| Crystal | Case | Functional | Remark | Result |
|---|---|---|---|---|
| CH₃OH(ad) → CH₂OH(ad) + H(ad) on Cp/Rh(111) (Cp precoverage 1.9 × 10¹⁴ cm⁻²) | A = 1.57 nm² | optB88-vdW//rev-vdW-DF2 | the same calculation in rev-vdW-DF2 missed its lab check on clean surfaces' barriers | E_a from the adsorbed reactant 0.77 eV; reverse activation energy relative to the separately adsorbed products 0.76 eV |
| the reaction Ir(Me-amd)(CO)2* → Ir(CH3NC(CH3)NCH2)(CO)2* + H* on Ir(111) precovered with 15.5 Zn per nm² | 1.61 nm² cell, Me-amd: N,N'-dimethylacetamidinate | r2SCAN+rVV10//rev-vdW-DF2 | the same calculation in rev-vdW-DF2 missed its lab check on clean surfaces' barriers | E_a from the adsorbed reactant 1.61 eV; saddle-point energy with respect to the gaseous reactant -0.16 eV; transition-state destabilisation relative to the clean surface, both energies referenced to the gas (positive = less stable) 3.40 eV |
| reaction N2H4* → 2 NH2* on Ru(10-15) precovered with 2.4 Me-amd per nm² | 1.69 nm² cell, Me-amd: N,N'-dimethylacetamidinate | rev-vdW-DF2 | this method missed its lab check on clean surfaces' barriers | E_a from the adsorbed reactant 0.35 eV; reverse activation energy relative to the separately adsorbed products 2.38 eV |